Computed values

orthorhombic YVO₃ (1 0 0) surface, 2 O termination above Y, from the bulk band edges by HSE06 -> ionization energy 4.98 eV
In2O3 (Pbcn), (001) surface, ending in half a plane of O over O and In, from the bulk band edges by r²SCAN -> ionization energy 7.07 eV [lab value: In2O3 (Ia-3): ionisation energy = 8.15 eV]
orthorhombic LiTaO₃ (lithium tantalum oxide) (Pnma), (0 0 1)-oriented surface, O (out of 3 O) termination above a half-occupied layer of Li, Ta, 3 O, 2 O (out of 3 O) and Ta, from the bulk band edges by HSE06 -> ionization energy 9.68 eV
CdZn3Te4 (P-43m), (100) surface, ending in half a plane of Zn over 2 Te, from the bulk band edges by r²SCAN+rVV10 -> ionization energy 5.24 eV
weberite-type La₃TaO₇ (1 0 1) surface, a half-occupied layer of O termination above O and O, from the bulk band edges by HSE06 -> ionization energy 6.70 eV
monoclinic ordered AgAlSe₀.₅S₁.₅ (1 1 0) surface (C2), Ag termination above S, from the bulk band edges by r²SCAN -> ionization energy 6.08 eV
alpha-Cr₂O₃ (10-11) surface, O termination above Cr, O and Cr, from the bulk band edges by HSE06 -> ionization energy 7.20 eV
SrAl4O7 (C2/c), (001) surface, ending in O over O and O, from the bulk band edges by r²SCAN -> ionization energy 6.36 eV
tetragonal ordered Ba₀.₂₅Sr₀.₇₅S (1 1 1) surface (P4/mmm), BaS termination above SrS, from the bulk band edges by r²SCAN+rVV10 -> ionization energy 4.65 eV
Cs3NpO4(OH)2·3H2O (C2/c), (100) surface, ending in half a plane of CsO over H, from the bulk band edges by r²SCAN -> ionization energy 5.19 eV
tetragonal ZrS (zirconium sulfide) (I4₁md), (0 0 1)-oriented surface, Zr termination above S, from the bulk band edges by r²SCAN -> ionization energy 4.44 eV
cubic ordered Ba₀.₂₅Sr₀.₇₅O (2 1 0) surface (Pm-3m), BaSrO₂ termination above Sr₂O₂, from the bulk band edges by HSE06 -> ionization energy 3.89 eV